| compound | space group | case | method | vacuum work function [eV] |
|---|---|---|---|---|
| V4NiGa | Cmmm | (010) surface, 18.6 Å film | r2SCAN meta-GGA | 5.16 |
| Ru3Ir | P-6m2, hexagonal | (11-20) surface plane, film 8.1 angstroms in thickness | DFT-LDA | 4.92 |